Calculated properties

Calculations on Ca2IrRhO6 (C2/m) with r2SCAN meta-GGA yield a density ρ of 6.946 g/cm3, an average distance from each atom to its closest neighbor of 2.070 Å, an a of 9.811 Å, a b-axis lattice constant of 3.153 Å, a lattice constant c of 7.285 Å and a conventional unit-cell parameter β of 90.06 °.
Calculations on a (100)-oriented slab of Ta₄N₅ (around 14 angstroms thick, outermost nitrogen swapped out for carbon) with DFT (PBEsol) yield a workfunction of 3.79 eV.